First-principles data

- La-doped wurtzite ZnO with La on 12.5% of cation sites and charge-compensating vacancies on 6.25% of cation sites, unstressed single-domain crystal, disorder represented by a single Zn39La6O48 quasirandom cell: DFT-HSE06 (remark: the same calculation in r2SCAN+rVV10 missed its lab check) film piezoelectric modulus d33,f under substrate clamping, along c 6.63 pm/V
- the gas-phase dissociative ionization e⁻ + CuCl(SMe2) → CuCl⁺ + Me2S + 2 e⁻: CCSD(T)//ωB97X-D3(BJ) (remark: not checked against measurements) thermodynamic threshold energy at 0 K 12.06 eV
- amorphous Si3N4 with 4.3 F and 4.3 NH per nm², reaction HfCp(NMe2)3 → Hf(C5H5)(NMe2)2* + NMe2* (opening one of the surface's Si-N bonds; HfCp(NMe2)3 = (cyclopentadienyl)tris(dimethylamido)hafnium), 1.16 nm² cell, gas at 10 Pa: transition-state theory on optB88-vdW//r2SCAN+rVV10 (remark: r2SCAN+rVV10 missed its lab check on sticking probabilities; a higher saddle may lie on the way; crowded by its periodic images; its edge-sharing tetrahedra may be unusually reactive; one patch of a glass that a learned potential made; the adsorbed molecule has a nearly broken bond; the saddle covers only part of the step; the slab has a lower form; with estimated vibrations) log10 of the forward rate constant from the adsorbed state (s⁻¹) at 250 °C 10.5
- 5-layer stack of H-MoTe2 in AbA BcB CaC AbA BcB stacking, sites labeled bottom to top, uppercase for anions and lowercase for cations: rev-vdW-DF2 (remark: not checked against measurements) VBM relative to the vacuum level above -5.063 eV, conduction-band minimum (CBM) measured from the upper-surface vacuum level -4.311 eV
- amorphous In-Ga-Zn oxide (In:Ga:Zn = 10:1:1), O atom (bonded to 3 In and 1 Ga; 2.75 Å from the defect) at an O vacancy holding one H (charge +1; as H on metal; the missing O was bonded to 2 In, 1 Ga and 1 Zn; nearest metals In at 2.1 Å, Zn at 2.2 Å, In at 2.2 Å, Ga at 2.4 Å and In at 3.6 Å): HSE06 on r2SCAN geometries (remark: such values missed their lab check; a learned potential made the glass) ¹⁷O quadrupole coupling C_Q (eQV_zz/h) 2.85 MHz
- HI adsorbed on hydroxylated α-cristobalite SiO2(101) with 4.9 single Si–OH groups per nm², molecular adsorbate, areal density 0.61 nm⁻²: r2SCAN+rVV10 E_def(surface) 0.15 eV, molecular deformation energy on adsorption 0.02 eV, interaction energy of adsorbate and substrate frozen in their adsorbed geometries -0.52 eV, nonlocal vdW term of the adsorption energy -0.12 eV, zero-point energy change upon adsorption (ΔZPE) 0.04 eV, top harmonic vibrational wavenumber of the adsorbate 1862 cm^-1
- W(110) with a (2×1) overlayer of 0.5 ML O in threefold hollow sites, reaction BuSH → SBu* + H* (by S-H scission, with the H going to the surface's O; BuSH = butanethiol), surface cell area 1.13 nm²: r2SCAN+rVV10 interatomic distance across the newly formed H–O bond in the relaxed product 0.97 Å
- pair of neutral Mg and Ag atoms in vacuum, ΔE = E_pair − ΣE_atom, lowest electronic state identified: scalar-relativistic PBE0 (remark: not checked against measurements) interaction potential at an internuclear distance of 1.1 Å 62.61 eV, interaction potential at an internuclear distance of 1.2 Å 39.84 eV, interaction potential at an internuclear distance of 1.3 Å 25.62 eV, interaction potential at an internuclear distance of 1.4 Å 16.62 eV, interaction potential at an internuclear distance of 1.5 Å 10.81 eV, interaction potential at an internuclear distance of 1.6 Å 6.987 eV
- Pca21-phase HfO2 doped with 12.5% Gd and 6.25% Ge (cation-site basis) and containing 3.12% compensating O vacancies (O-site basis), fully relaxed Hf26Gd4Ge2O62 supercell, one special quasi-random structure: DFT-PBEsol (remark: not checked against measurements) ε∞ (mean) 4.98
- the Σ61 (11 1 0)[001] symmetric tilt grain boundary in bcc Ta: DFT-r2SCAN (remark: this method missed its lab check) specific grain boundary energy 0.934 J m⁻², areal excess volume 0.11 Å
- water impurity in amorphous Ga2O3 (one extra H2O, in molecular form or as two OH groups), at a site beside a void where it rests at charge 0 as two hydroxyls, with O bonded to Ga at 1.89 Å, Ga at 1.92 Å, and O bonded to Ga at 1.93 Å, Ga at 2.14 Å: DFT-r2SCAN (remark: a learned potential made the glass; not checked against measurements, and a related check on crystals missed; one site in one model) dissociation energy ΔE_diss (intact molecule → two hydroxyls) -0.96 eV
- P21/c Hf0.5Zr0.5O2 with 3.12% of the cations replaced by Gd and 3.12% by Ta, fully relaxed Hf15Zr15GdTaO64 supercell, one special quasi-random structure: DFT-PBEsol average low-frequency dielectric constant at constant strain 19.7, lowest principal static κ at fixed strain 16.1, intermediate principal static dielectric constant at constant strain 20.5, largest principal static relative permittivity ε^S 22.6